Computed values

When AgPdO2 [P2/m] is calculated with r2SCAN shifted to the HSE06 gap, the calculated onset–gap separation (E_onset − E_gap) is 0.57 eV, the optical absorption edge at 10 μm⁻¹ (direct transitions only) is 2.06 eV, the direct optical absorption coefficient α at λ = 589 nm is 12 per μm and the maximum theoretical PV efficiency for a 0.5-micrometer-thick absorber (direct absorption only) is 16.4 %.
When Sr2YUS6 [No. 14] is calculated with r2SCAN+rVV10 shifted to the HSE06 gap, the calculated onset–gap separation (E_onset − E_gap) is 0.58 eV, the optical absorption edge at 10 μm⁻¹ (direct transitions only) is 3.40 eV, the direct optical absorption coefficient α at λ = 589 nm is 0.00 per μm and the maximum theoretical PV efficiency for a 0.5-micrometer-thick absorber (direct absorption only) is 2.9 %.
When EuRuTeO6 [No. 163] is calculated with DFT (r2SCAN), the Eu 5d PDOS per atom integrated over occupied states is 0.9, the Eu 5d-band center vs. EF (occupied states) is -5.15 eV, the Eu 4f PDOS per atom integrated over occupied states is 6.5, the Eu 4f-band center vs. EF (occupied states) is -0.65 eV, the Ru 4d PDOS per atom integrated over occupied states is 6.0 and the Ru 4d-band center vs. EF (occupied states) is -3.33 eV.
We ran r2SCAN shifted to the HSE06 gap on Y2GeRuO8 [C2] and found that its refractive index along the b axis at 589 nm is 2.37, its refractive index at 589 nm normal to the ab plane is 2.66 and its a-axis refractive index at 589 nm is 2.84.
We ran DFT (r2SCAN) on Mg4Rh7As6 [No. 229] and found that its Drude plasma frequency is 2.50 eV, its root-mean-square Fermi velocity is 3.29 ×10⁵ m/s and its resistivity–mean free path product (ρλ) is 28.3 ×10⁻¹⁶ Ω m².
We ran DFT (r2SCAN) on BaAg3Al2 [No. 63] and found that its CIELAB lightness L* is 78, its a* coordinate in CIELAB color space is 2, its yellowness (b*) is 2 and its C* is 3.
When NaSr3UO6 [No. 167] is calculated with r2SCAN+U, the net magnetization is 0.09 μB/atom.
We ran DFT (r2SCAN) on ordered Ba0.05Sr0.2Ca0.75 [No. 123] and found that its Ba 5p PDOS per atom integrated over occupied states is 6.0 and its Ba 5p-band center vs. EF (occupied states) is -14.32 eV.
We ran DFT (r2SCAN) on Ca5Mg4In4 [No. 87] and found that its net magnetization is 0.02 μB/atom.
When Al9CrO12(BO3)2 [No. 1] is calculated with r2SCAN+U, the elastic stiffness C44 is 86.4 GPa, the elastic stiffness C55 is 80.6 GPa, the elastic stiffness C66 is 101 GPa, the elastic stiffness C14 is 5.4 GPa, the elastic stiffness C15 is 0.3 GPa and the elastic stiffness C16 is -1.2 GPa.
When ordered Hf0.625Zr0.375 [No. 25] is calculated with DFT (r2SCAN), the real permittivity ε′ at 633 nm is 2.1 and the imaginary dielectric function ε2(633 nm) is 31.
We ran DFT (r2SCAN) on Ag3NpSe4 [C2/m] and found that its average Bader charge of Ag is 0.41 e, its average Bader charge of Np is 1.88 e and its average Bader charge of Se is -0.78 e.
When Cs2PdC2 [No. 164] is calculated with DFT (r2SCAN), the hole effective mass in the ab plane is 19 m₀ and the hole effective mass along the c axis is 0.26 m₀.
We ran DFT (r2SCAN) on Cu6ScO8Cl [No. 225] and found that its free-carrier plasma energy without interband screening is 1.36 eV, its opaque-surface solar absorptance α_sol is 73 %, its T_lum (film thickness 10 nm) is 55 % and its average interband dielectric loss factor ε″ over the 800–2500 nm band is 7.4.
When Sc2WC2 [C2/c] is calculated with DFT (r2SCAN), the resistivity–mean free path product along the worst axis is 23.8 ×10⁻¹⁶ Ω m².
When FrYSe2 [No. 166] is calculated with r2SCAN+rVV10, the hole effective mass in the ab plane is 0.60 m₀ and the hole effective mass along the c axis is 4.3 m₀.
When Nd2NiO4 [P42/ncm] is calculated with hybrid DFT (HSE06) (remark: 4f levels left out), the calculated Eg is 3.44 eV.
We ran DFT (r2SCAN) on Y5UN6 [No. 12] and found that its absolute local spin moment on U including SOC is 0.79 Bohr magnetons and its total spin magnetic moment with spin-orbit coupling is 0.90 μB per formula unit.
When W2O3(PO4)2 [No. 62] is calculated with DFT (r2SCAN), the bulk modulus is 48 GPa.
We ran r2SCAN+U on Rb2PuO2Cl4 [C2/m] and found that its O 2p PDOS per atom integrated over occupied states is 4.1, its oxygen 2p band centre (filled states only, valence band top at zero) is -3.33 eV, its Cl 3p PDOS per atom integrated over occupied states is 5.5 and its chlorine 3p band centre (filled states only, valence band top at zero) is -1.06 eV.
When Ba2LaTaO6 [No. 225] is calculated with DFT (r2SCAN), the VB1–VB2 splitting is 0.00 eV.
We ran DFT (r2SCAN) on CaY2IrO6 [No. 14] and found that its elastic stiffness C11 is 243 GPa, its elastic stiffness C12 is 130 GPa, its elastic stiffness C13 is 101 GPa, its elastic stiffness C22 is 261 GPa, its elastic stiffness C23 is 119 GPa and its elastic stiffness C33 is 173 GPa.
When C6H10N8O8Zn3 [No. 14] is calculated with r2SCAN+rVV10, the nearest-neighbour bond length d(O–H) is 0.97 Å, the nearest-neighbour bond length d(C–H) is 1.10 Å, the nearest-neighbour bond length d(C–O) is 1.25 Å, the N–N nearest-neighbor distance is 1.29 Å, the nearest-neighbour bond length d(C–N) is 1.33 Å and the nearest-neighbour bond length d(Zn–O) is 1.91 Å.
When CaCuCl3 [No. 15] is calculated with r2SCAN+rVV10, the Cu 3d PDOS per atom integrated over occupied states is 9.8, the copper 3d band centre (filled states only, valence band top at zero) is -0.87 eV, the Cl 3p PDOS per atom integrated over occupied states is 5.7 and the chlorine 3p band centre (filled states only, valence band top at zero) is -4.04 eV.